## α-cristobalite SiO2(101) with single silanols (one OH per surface Si) at 4.9 per nm², reaction O-Co(iPr-amd)* + H2O → O-Co(OH)* + HiPr-amd (co-reactant's ligand exchange; following O-H* + Co(iPr-amd)2 → O-Co(iPr-amd)* + HiPr-amd; the grafted Co is bonded to one O and one OH of the surface; iPr-amd = N,N'-diisopropylacetamidinato), slab model with a 1.63 nm² lateral cell
RPBE//r2SCAN+rVV10 results
remark: not checked against measurements; the reference surface isn't in its lowest form; the reference surface relaxed to a lower form
precursor-state adsorption energy before reaction (negative = bound): -0.28 eV
reaction energy from separated reactants to separated products: -0.08 eV
reaction energy ΔE, separated reactants → separated products, at the most favorable site found: -0.32 eV
energy change from separated reactants to products still adsorbed on the surface: -0.45 eV
energy cost of desorbing the gaseous product from the surface: 0.37 eV

## Si(111), with one Cl on each top Si atom, etch step (*Si)2SiCl2 + Cl2(g) → (*Si)SiCl3 + *SiCl (Cl2 breaking the Si-Si back bond; once the site has reacted with 1 Cl2), 1.15 nm² cell
rev-vdW-DF2//r2SCAN+rVV10 results
remark: not checked against measurements; an adsorbed atom starts beneath the surface; includes the strain of a crowded layer
adsorption energy of the unreacted molecule (negative = exothermic): -0.20 eV